| formula | symmetry | system | functional | defect formation energy [eV] |
|---|---|---|---|---|
| TiSn3NbS10 | P3m1, No. 156 | V(S)^{0} center (site 8 of 10), pure-element reservoirs, 45-atom supercell | r2SCAN+D3(BJ) | 2.23 |
| Ga2Al3BN6 | R3 | neutral Al vacancy, 48-atom cell, from the pure elements | DFT (r2SCAN) | 8.93 |